First-principles data

silicon, Ge-Zn pair (GeSi–ZnSi), charge +1, spin 3/2, about C3v symmetry, nucleus: Si with 4 Si at 2.36 Å, 5.92 Å from the atom with the most spin, mean of 3 alike; PBEsol on HSE06 geometries (remark: the ground state is unsure; probably depends on the cell's size; sensitive to the k-mesh; the isotropic part lacks core polarization); ²⁹Si isotropic hyperfine coupling constant: -2.64 MHz; anisotropic part b of the silicon-29 hyperfine interaction (where A∥ = a + 2b): -1.27 MHz
3C-SiC [F-43m], interstitial N, 3C polytype, charge +2, spin 1/2, about C2v symmetry, nucleus: Si with 4 C at 1.86 to 1.89 Å, 4.38 Å from the atom with the most spin, mean of 4 alike; DD-PBE0 on HSE06 geometries (remark: the isotropic part lacks core polarization); ²⁹Si isotropic hyperfine coupling constant: -5.31 MHz; anisotropic part b of the silicon-29 hyperfine interaction (where A∥ = a + 2b): -1.08 MHz